DFT results

Compound & Symmetry & Method & Mean atomic volume [A^3/atom] \\
\hline
GeSi3O8 & Pmmm & DFT-PBEsol & 8.3 \\
Pt2Pd2GeSi3 & Pm & PET-OMAD-S (machine-learned potential) & 15.0 \\